{"compound": "tetragonal Ba1 Li2 O4 Ti1", "space_group": "I4̄2m", "method": "HSE06", "computed smallest direct gap [eV]": 6.322}
{"compound": "orthorhombic C1 Ge3 Pb1 Si3", "space_group": "Amm2", "system": "+0.75% biaxial strain in the (010) plane", "method": "PBEsol", "computed bandgap energy [eV]": 0.00}